compound & symmetry & case & functional & remark & result \\
\hline
zircon-type hafnium(IV) silicate & - & pair made of a vacant oxygen site and a vacant silicon site, charge -3, spin 1/2, about Cs symmetry & DD-PBE0 on HSE06 geometries & - & net spin on all the Hf atoms 0.66 electrons; net spin on all the O atoms 0.32 electrons; net spin on all the Si atoms 0.02 electrons \\
amorphous InGaZnO$_4$ generated with a cooling rate of 270 K/ps & - & Zn atom (bonded to 4 O; 2.70 Å from the defect) at interstitial H (charge -1; as a hydroxyl; nearest metals Ga at 2.2 Å, Ga at 2.3 Å, Ga at 2.6 Å, Zn at 2.7 Å and Ga at 2.8 Å) & r2SCAN meta-GGA & such values missed their lab check; a learned potential made the glass; metals trap two of the electrons, and in HSE06 such forms are almost never as stable as charge +1; includes a lasting rearrangement of the glass & quadrupole coupling C_Q of ⁶⁷Zn -30.0 MHz; field-gradient asymmetry η 0.54 \\
gas-phase dissociative electron attachment e⁻ + SnH2(NCMe) → SnH(NCMe)⁻ (as loosely held pieces) + H & - & NCMe: acetonitrile & PBE0-D3(BJ)//ωB97X-D3(BJ) & not checked against measurements & thermochemical threshold energy at 0 K 1.46 eV \\
CH3CH2CH2CH3 adsorbed on N/Ti-terminated TiN(100) & - & - & rev-vdW-DF2 & this method missed its lab check & adsorption energy (negative if bound) -0.43 eV; formation energy (against CH4(g) and H2(g)) 1.53 eV \\
amorphous mixed oxide of indium, gallium and zinc in the atomic proportions 1:3:2 & - & O atom (bonded to 1 In and 2 Ga; to 1 In and 3 Ga without the defect; 3.88 Å from the defect) at interstitial H (charge -1; as a hydroxyl; nearest metals Ga at 2.3 Å, Zn at 2.5 Å, Ga at 2.8 Å, Zn at 2.8 Å and Ga at 2.9 Å) & HSE06 on r2SCAN geometries & such values missed their lab check; a learned potential made the glass; metals trap two of the electrons, and in HSE06 such forms are almost never as stable as charge +1; the sign means little, as η is near 1 & quadrupole coupling C_Q of ¹⁷O -1.68 MHz \\
gaseous MoCl4(NEt2) & - & name: tetrachloro(diethylamido)molybdenum & ωB97M-V without VV10//ωB97X-D3(BJ) & not checked against measurements & mean static electronic polarizability 24.7 Å³ \\
diffusion of the Sc vacancy along the coincidence interface of Al3Sc(111) with Si-terminated 3C-SiC(111) & - & matched at 4:13 surface cells, rotated by 13.9°, SiC strained by 4.1% and 4.1% & RPBE & the same calculation in r2SCAN missed its lab check; an idealized interface & segregation energy from the same defect in bulk Al3Sc (negative if bound) -0.39 eV \\
gas-phase negative ion formation via e⁻ + AlHF → AlH⁻ + F & - & - & B2GP-PLYP-D3(BJ)//ωB97X-D3(BJ) & not checked against measurements & thermochemical threshold energy at 0 K 5.19 eV \\
otherwise H-covered Si(110) & - & band of the rock of CH3 bonded to Si (mixed with the wag of SiH2 bonded to C and Si; the higher in wavenumber of 2 such; 2 modes per cell) at the reacting site after the step SiH3CH3(g) → SiH2CH3* + H* (at two bonded surface atoms (bare Si and bare Si)), 1.3 nm² cell & r2SCAN+rVV10 & not checked against measurements; this method's intensities are noisy on Si and Ge, and weak ones by twofold or more; the product may have lower forms & infrared intensity (per cell, field normal to the surface) 100 km/mol \\
α-AlF$_3$(01$\bar{1}$2) carrying one AlF$_3$ adspecies & - & reaction AlCl2* + F* + HCl(g) → AlCl3* + HF(g) at the added Al atom (originally bonded to 5 F), 1.92 nm² cell & RPBE//r2SCAN+rVV10 & not checked against measurements; a state may be metastable & reaction energy of the ligand's uptake 0.55 eV \\
Ru adatom on free-standing O-doped 1H-MoSe$_2$ monolayer (one upper-face Se replaced by O) & - & - & r2SCAN+rVV10 & not checked against measurements; assumes that the spin changes freely & barrier to pass through the sheet from its deepest site 1.56 eV \\
bare Mo(110) & - & ordered monolayer of the thiol C12H26S (R-SH → RS* + ½ H2, R = dodecyl) & r2SCAN+rVV10 on rev-vdW-DF2 geometries & this kind of calculation missed its lab check & packing density with the lowest energy per molecule (out of 3.58, 4.09 and 4.77) 3.58 molecules/nm² \\
a-SiO$_2$ functionalized with OH at 4.1 groups/nm² & - & S atom (in O2S; bonded to 2 O, and to O of the surface) of reacted SO2 (inserted into a surface Si-O bond), coverage 0.69 per nm² & PBEsol ΔSCF on r2SCAN+rVV10 geometries & not checked against measurements; one small patch, and a learned potential made the glass; the surface is metastable, as it has a lower form; other products may be lower & core-level S 2p3/2 binding-energy shift (relative to S bonded to 2 O in gaseous SO2) -0.73 eV \\
SiH4 adsorbed on bare θ-TaN(0001), ending in Ta & - & coverage 1.12 per nm², intact & vdW-DF2 & the surface is metastable, as it has a lower form; at best metastable, as a reacted form is lower in r2SCAN+rVV10 & shortest bond from adsorbate Si to surface Ta 2.62 Å \\
random hcp Ru0.917Pt0.083 alloy & - & - & r2SCAN meta-GGA & - & lattice constant a 2.711 Å; lattice constant c 4.284 Å; mean Pt-Pt bond length 2.698 Å; mean Pt-Ru bond length 2.703 Å; mean Ru-Ru bond length 2.678 Å \\
SiH2(NHtBu)2 adsorbed on hydroxylated monoclinic HfO2(-111), with 2.3 terminal OH, 2.3 bridging OH and 2.3 H2O per nm² & - & coverage 0.76 per nm², intact & RPBE-D3//r2SCAN+rVV10 & not checked against measurements & adsorption energy (negative if bound) -1.12 eV \\
Pd/Si-terminated Fe2P-type Pd2Si(0001) under a thin melt-quenched SiO2 layer & - & layer of 39 atoms per nm², mean of 2 samples, cut with its top layer 1.75 Å above the next (Pd/Si) layer, termination variant 1, 145 Å² surface cell & PBEsol + Boltzmann transport & the same calculation in r2SCAN missed its lab check on pure metals; a learned potential made the layer & diffuseness 1 - p of electron scattering (share of drift momentum lost, 0 if specular) 0.673; added resistivity times thickness per surface of a thick film 34.83 μΩ cm nm \\
Tc–Ag pair (neutral atoms, isolated) & - & lowest electronic state found, classical scattering by the repulsive part of the potential, by centre-of-mass energy & scalar-relativistic Hartree-Fock & not checked against measurements & momentum-transfer cross section (at 100 eV) 4.98 Å²; momentum-transfer cross section (at 300 eV) 3.13 Å²; momentum-transfer cross section (at 1000 eV) 1.82 Å²; momentum-transfer cross section (at 3000 eV) 0.996 Å² \\
gas-phase ion-pair formation e⁻ + BMe(NEtMe) → BMe⁺ + NEtMe⁻ + e⁻ & - & - & PBE0-D3(BJ)//ωB97X-D3(BJ) & not checked against measurements & thermochemical threshold energy at 0 K 12.34 eV \\
the reactant complex of the gas-phase addition WOF4 + SiH2Cl2 → W(SiH2ClO)ClF4 & - & singlet & ωB97X-D3(BJ) & - & Si-Cl distance (bond that the reaction breaks) 2.08 Å; Si-Cl Mayer bond order (bond that the reaction breaks) 1.00; W-Cl distance (bond that the reaction forms) 2.89 Å; W-Cl Mayer bond order (bond that the reaction forms) 0.22; Si-O distance (bond that the reaction forms) 5.32 Å; Si-O Mayer bond order (bond that the reaction forms) 0.00 \\
tetragonal WSi$_2$ (tungsten silicide) & I4/mmm, tetragonal & off-center N on the Si site & r2SCAN meta-GGA & - & relaxation volume (225-site supercell) -1.1 Å³; distance from the defect atom to the nearest Si atom 1.75 Å; displacement of the N defect atom from the center of its site 1.02 Å; Bader charge of the N defect atom -1.85 e \\
amorphous mixed oxide of indium, gallium and zinc in the atomic proportions 2:1:1 & - & O atom (bonded to 3 In and 1 Zn; 2.63 Å from the defect) at an O vacancy (charge +2; the missing O was bonded to 3 In; nearest metals In at 2.2 Å, In at 2.5 Å, Ga at 2.7 Å, Zn at 2.7 Å and Zn at 2.8 Å) & LAK on r2SCAN geometries & such values missed their lab check; a learned potential made the glass; includes a lasting rearrangement of the glass & quadrupole coupling C_Q of ¹⁷O -2.87 MHz \\
amorphous In-Ga oxide (In:Ga = 3:1) & - & H atom (neighbours Ga at 1.68 Å (which has 4 O), In at 1.74 Å (5 O); nearest O at 2.27 and 2.39 Å) at interstitial H (charge -1; as H on metal; nearest metals Ga at 1.7 Å, In at 1.7 Å, Ga at 2.6 Å, In at 2.9 Å and In at 3.4 Å) & HSE06 on r2SCAN geometries & such values missed their lab check, which had only other elements; a learned potential made the glass; usually not the lowest form at this charge; includes a lasting rearrangement of the glass & quadrupole coupling C_Q of ²H 0.114 MHz; field-gradient asymmetry η 0.05 \\
aqueous reaction H3PO4 + Si(OH)2(NHSiH3)(OP(O)(OH)2) → SiH3(NH2) + Si(OH)2(OP(O)(OH)2)2 & - & undissociated molecules at 1 mol/L in pure water, no explicit solvent & DLPNO-CCSD(T)/CBS//B3LYP-D4 plus ωB97M-V/SMD solvation & checked against only a few measurements & Gibbs energy of reaction at 25 °C -42.6 kJ/mol \\
Ir(111), with a quarter layer of O in fcc hollows (2×2) & - & O atom (bonded to C and Al, and to Ir of the surface) of intact adsorbed AlMe2(OiPr), coverage 0.98 per nm² & PBEsol ΔSCF on r2SCAN+rVV10 geometries & not checked against measurements; at best metastable, as a reacted form is lower & core-level O 1s binding-energy shift (relative to O bonded to C and Al in gaseous AlMe2(OiPr), after adding the adsorbate-free surface's work function) -0.42 eV \\
the gas-phase ion-pair formation e⁻ + GeCl2(OH2) → GeCl2⁻ + H2O⁺ + e⁻ & - & - & CCSD(T)//ωB97X-D3(BJ) & not checked against measurements & thermochemical threshold energy at 0 K 11.60 eV \\
antiparallel bilayer of Bi2Se3 on InSe in AbbA CbAcB stacking & - & sites lettered from the bottom, anions in capitals, strained to a common lattice & HSE06 on r2SCAN+rVV10 geometries & not checked against measurements & computed band gap 1.26 eV \\
bare (110) face of tungsten & - & Mo(CO)6 adsorbed on a full inhibitor layer of pyrrole (bound by pyrrole → C4H4N* + ½ H2; 4.7 per nm²), 1.48 nm² cell, gas at 10 Pa & transition-state theory on r2SCAN+rVV10 & not checked against measurements; with estimated vibrations & log10 of the equilibrium fractional coverage by the intact molecule, ignoring reactions (250 °C) -6.8 \\
anatase TiO2 & - & (101) film at -1% biaxial strain, space group C2/m, the ideal anatase cell's axes, single domain at 0 K and fixed strain & DFT-LDA & the same calculation in r2SCAN+rVV10 missed its lab check & permittivity between fields of ±1 MV/cm (normal to the film) 54.7; polarization induced by 1 MV/cm (normal to the film) 4.75 μC/cm²; energy density stored at 1 MV/cm (normal to the film) 2.36 J/cm³ \\
Cl at the Rh(111)/TiN(111) coincidence interface with N-terminated TiN & - & substituting for Rh 1.0 Å from the interface plane, one solute atom per 1.00 nm², matched at 16:13 surface cells, rotated by 13.9°, TiN strained by -0.4% and -0.4% & r2SCAN meta-GGA & not checked against measurements; an idealized interface, with no sites tried inside the TiN & segregation energy from a substitutional site in bulk Rh (negative if bound) -0.45 eV \\
ZnO (zinc monoxide) & - & substitutional manganese on the zinc site, charge +1, spin 2, about Cs symmetry, nucleus: O with 1 Mn at 1.89 Å and 3 Zn at 2.00 to 2.06 Å, 1.89 Å from the atom with the most spin, mean of 2 alike & HSE06 hybrid DFT & - & principal ¹⁷O hyperfine value (smallest in size) -0.11 MHz; principal ¹⁷O hyperfine value (middle in size) -8.68 MHz; principal ¹⁷O hyperfine value (largest in size) -10.3 MHz; core-polarization part of the isotropic ¹⁷O hyperfine coupling 1.08 MHz \\
amorphous Al$_2$O$_3$ with 7.2 OH per 100 Å² of surface & - & bis(cyclopentadienyl)dihydridomolybdenum adsorbed on a full inhibitor layer of acetic acid (bound by AcOH + OH* → C2H3O2* + H2O; 5.4 per nm²), less one molecule per cell,, 1.11 nm² cell & transition-state theory on HSE06-D3(BJ)//r2SCAN+rVV10 & not checked against measurements; one patch of a glass that a learned potential made; the reference layer relaxed to a lower form; the slab has a lower form; with estimated vibrations & Arrhenius activation energy of molecular desorption (250 °C) 0.74 eV; log10 of the rate constant of molecular desorption in s⁻¹ (150 °C) 8.2; log10 of the rate constant of molecular desorption in s⁻¹ (250 °C) 9.9; log10 of the rate constant of molecular desorption in s⁻¹ (350 °C) 11.0 \\